DFT results

Crystal & Symmetry & Functional & Mass density [g/cm³] & Mean NN distance [Å] & Lattice parameter a [Å] & c lattice constant [Å] & Mean distance d_avg of the 4 nearest atoms from the Os site [Å] \\
\hline
tetragonal YOs₂P₂ & I4/mmm, #139 & r²SCAN & 11.16 & 2.506 & 4.078 & 9.504 & 2.351 \\